{"compound": "Si(100)-(2×1) slab with one OH at the same end of every dimer in a row and one H at the opposite end", "system": "C atom (bonded to 2 H, C and Al; one of 3 alike) of intact adsorbed AlEt3, surface concentration Γ = 0.85 nm⁻²", "method": "r2SCAN ΔSCF on r2SCAN+rVV10 geometries", "remark": "its lab check passed, but had no case like this", "C 1s core-electron binding energy (CEBE) from the adsorbate-free substrate's vacuum level on a scale anchored to one measured line [eV]": 287.10}
{"compound": "aqueous cleavage of the Si-N bond of Si(NH2)3-NHSiH3 (a cluster model of silicon nitride) by water (helped by acetic acid)", "system": "plus 3 explicit H2O, etchant conc. 1 M, proceeding associatively", "method": "LC-ωPBE-D3(BJ)/SMD//B3LYP-D4", "remark": "this method missed its lab check", "ΔG(TS4) vs. separated reactants (Si–N cleavage, 25 °C) [kJ/mol]": -6.9, "relative Gibbs energy of the post-reaction complex (25 °C, separated reactants as zero) [kJ/mol]": -106.8}
{"compound": "TaN", "space_group": "Fm-3m", "system": "fully relaxed (001)[110] shear deformation", "method": "r²SCAN", "remark": "in r2SCAN the structure is unstable, or nearly so, even before it's strained", "small-strain shear modulus [GPa]": 45}
{"compound": "gas-phase bond cleavage in SnH2F⁻ yielding SnH2 + F⁻", "method": "ωB97M-V//ωB97X-D3(BJ)", "remark": "not checked against measurements", "0 K dissociation energy [eV]": 2.88}